DFT results

formula  case  functional  remark  result
Si(001) with an overlayer of SiO$_2$ (model 3)  Si atom (bonded to 3 O at 1.61 to 1.65 Å and 1 Si at 2.53 Å; 1.3 Å from the defect's centre; 5.6 Å into the amorphous SiO2 from the other interface) at an O vacancy (charge 0; 5.6 Å into the amorphous SiO2 from the interface) in a stack  HSE06 ΔSCF  atoms' shifts narrowly missed their lab check; one small model of the interface; the frozen core made Si's shifts 12% too large in test molecules; includes this model's interface dipole  Si 2p core-level shift relative to the mean binding energy inside defect-free Si 3.71 eV
amorphous Hf0.5Zr0.5O2 on amorphous SiO2  Si atom (bonded to 4 O at 1.60 to 1.65 Å; 3.4 Å from the defect's centre; 2.3 Å into the amorphous SiO2 from the interface) at interstitial H (charge +1; 2.0 Å into the amorphous SiO2 from the interface) in a stack  HSE06 ΔSCF  atoms' shifts narrowly missed their lab check; one small model of the interface; the frozen core made Si's shifts 12% too large in test molecules; not converged with the cell's size  Si 2p binding energy shift relative to the average inside the defect-free amorphous SiO$_2$ 0.17 eV
amorphous HfO2 on amorphous SiO2  Si atom (bonded to 1 H at 1.47 Å and 3 O at 1.60 to 1.64 Å; bonded to the added H; 1.3 Å into the amorphous SiO2 from the interface) at an O vacancy with added 2 H (charge 0; 0.6 Å into the amorphous HfO2 from the interface) in a stack  HSE06 ΔSCF  atoms' shifts narrowly missed their lab check; one small model of the interface; includes a wider rearrangement of the stack; the frozen core made Si's shifts 12% too large in test molecules  Si 2p binding energy shift relative to the average inside the defect-free amorphous SiO$_2$ -0.21 eV
Si$_3$N$_4$/Si(001) stack  Si atom (bonded to 1 H at 1.43 Å and 3 N at 1.71 to 1.76 Å; bonded to the added H; 3.6 Å into the amorphous Si3N4 from the interface) at interstitial H (charge -1; 4.6 Å into the amorphous Si3N4 from the interface) in a stack  HSE06 ΔSCF  atoms' shifts narrowly missed their lab check; one small model of the interface; the frozen core made Si's shifts 12% too large in test molecules  Si 2p core-level shift (CLS) referenced to the same atom in the defect-free cell -1.35 eV